Within PBEsol on HSE06 geometries, N(O)–Cl(O) in monoclinic ZrO2 in P21/c, #14 (charge -1, spin 1/2, on the O site with 4 Zr at a mean 2.21 Å and the O site with 3 Zr at a mean 2.09 Å, about C1 symmetry, nucleus: Cl with 3 Zr at 2.42 to 2.63 Å, 2 O at 2.63 to 2.69 Å and 1 N at 2.70 Å, part of the defect, 2.42 Å from the atom with the most spin) is found to have a CQ(³⁵Cl) of 11.0 MHz and a Voronoi atomic spin population ρ of 0.014 electrons.

Cu(i)–Sn(Si) in α-quartz SiO2 in P3221, #154 (in its lowest form at each charge) was studied in HSEsol (remark: not checked against measurements), where its lowest eigenvalue of the elastic dipole tensor in charge state +1, with the Fermi level at the VBM (positive for lattice expansion) equals 0.8 eV, its intermediate principal value of the force dipole tensor (elastic dipole, positive for dilation of the crystal) in the +1 charge state, EF at the valence band top equals 2.5 eV and its largest principal value of the elastic dipole tensor in charge state +1 with the Fermi level at the VBM (positive for lattice expansion) equals 8.9 eV.

A surface Rh atom (bonded to 9 Rh, and to C of the adsorbate; level with the adsorbate-free surface's top heavy atom; one of 3 alike) beside intact adsorbed CH3 on clean Rh(111) surface (coverage 1.01 per nm²) was studied in RPBE ΔSCF on r²SCAN+rVV10 geometries, where its EB(Rh 3d5/2) (EF = 0, calibrated to one experimental line) equals 306.94 eV and its Rh 3d5/2 binding energy shift relative to the substrate peak equals -0.28 eV.

Within HSE06, the W(Ga) defect in monoclinic Ga2O3 (charge +1, spin 1, on the Ga site with 6 O at a mean 2.00 Å, about C1 symmetry, nucleus: Ga with 6 O at 1.92 to 2.08 Å, 3.1 Å from the atom with the most spin) (remark: the isotropic part lacks core polarization) is found to have an isotropic hf interaction constant a of ⁶⁹Ga of 109 MHz and a ⁶⁹Ga anisotropic hyperfine parameter b (A∥ = a + 2b) of 1.75 MHz.

missing O atom with H added, near the boundary of amorphous HfO2 on amorphous SiO2 (model 2) (1.0 Å into the amorphous HfO2 from interface 1) was studied in HISS (remark: one site in one model; a lower structure may be missing; the passivant doesn't stay bonded at the defect; a nearby site is lower; a lower state of another sort isn't counted; its depth differs with its charge; not checked against measurements), where its E_reaction (passivation, H2 reservoir) at EF = E_midgap of amorphous HfO2, negative for exothermic equals -0.78 eV.

Within r²SCAN ΔSCF on r²SCAN+rVV10 geometries, a surface Hf atom (bonded to 6 O; 1.7 Å below the adsorbate-free surface's top heavy atom) beside reacted O3 (split into HO2 (with H from the slab, on Hf) and H2NO (with NH2 from the slab, with no bond to the surface)) on aminated monoclinic HfO2(001) (bridging NH2: 3.8 nm⁻², bridging OH: 3.8 nm⁻²) (coverage 0.95 per nm²) (remark: its lab check passed, but had no case like this; the surface is metastable, as it has a lower form; other products may be lower; less sure for a transition metal in a compound) is found to have a Hf 4f7/2 binding energy shift relative to the substrate peak of 0.04 eV, a Hf 4f7/2 initial-state shift vs. the substrate line of -0.17 eV and a Hf 4f7/2 XPS shift due to final-state effects, measured from the substrate's own peak of 0.21 eV.

the reactant complex of the gas-phase abstraction ScCp2Cl + SiCl3 → ScCp2 + SiCl4 (doublet) was studied in PBE0-D3(BJ)//ωB97X-D3(BJ) (remark: not checked against measurements), where its relative enthalpy ΔH at 298 K (isolated reactants taken as zero) equals -59.6 kJ mol⁻¹.

The band of the bend of GeH bonded to three Si (4 modes per cell) at the reacting site before the step H* + H* → H2(g) (at two top atoms that face each other across a trough (Ge-H and Ge-H)) on Si(110) with a chemisorbed hydrogen overlayer (1.3 nm² cell) was studied in PBEsol, where its intensity-weighted band center in the harmonic approximation equals 548 cm^-1.

Within B3LYP-D4/C-PCM, the first transition state in the aqueous cleavage of the Hf-O bond of HfF3-OSi(OH)3 (a cluster model of a silicate of Hf) by HCl (3 further explicit waters, etchant at 1 mol/L, its parts already together, a path on which the metal first binds the new group; at this point: Hf-Cl forms) is found to have a Hf-O bond distance (bond to the leaving group) of 2.019 Å.

ion-pair production in the gas phase (e + PH2(NiPr2) → PH(NiPr2)⁺ + H⁻ + e) was studied in CCSD(T)//ωB97X-D3(BJ) (remark: not checked against measurements), where its thermochemical threshold Eth(0 K) equals 8.64 eV.

Within r2SCAN, the Fe(i) defect in Ti3SiC2 in P63/mmc, #194 (remark: not checked against measurements) is found to have a solution energy of Fe relative to bulk Fe of 1.07 eV.

Within r²SCAN on HSE06 geometries, Y(Al)–Ca(Al) in wurtzite AlN in P63mc, #186 (charge +1, spin 1, about Cs symmetry, nucleus: N with 4 Al at 1.86 to 1.90 Å, 2.79 Å from the atom with the most spin, mean of 2 alike) is found to have a Voronoi atomic spin population ρ of 0.063 electrons.